Cs2SnCl2At2 (I4/mmm, no. 139), under an applied pressure of 1 GPa | mTASK | CBM effective mass: 0.30 m0
Li2InGaS4 (I-42m, no. 121) | DFT (PBEsol) | CBM effective mass: 0.23 m0
LiICl2 (P63/mmc, no. 194), under an applied pressure of 1 GPa | N12-SX | CBM effective mass: 0.54 m0
BaScAgTe3 (Cmcm, no. 63) | TASK | CBM effective mass: 0.73 m0